{"compound": "InGaZnO4 (amorphous, low density, 4.75 g/cm³)", "system": "Ga atom (neighbours O at 1.83, 1.89 and 1.90 Å; H at 1.55 Å; nearest metal Zn at 3.06 Å; 1.55 Å from the defect) at interstitial H (charge -1; as H on metal; nearest metals Ga at 1.6 Å, In at 2.9 Å, Zn at 2.9 Å, In at 3.1 Å and Zn at 3.1 Å)", "method": "r2SCAN ΔSCF", "remark": "not checked against measurements; a learned potential made the glass; the structure isn't a minimum in HSE06; usually not the lowest form at this charge; includes a lasting rearrangement of the glass; without the cell's charged background, about 0.2 eV higher per unit of positive charge", "Ga 2p core-level shift (CLS) from the mean Ga binding energy in the pristine film [eV]": -0.24}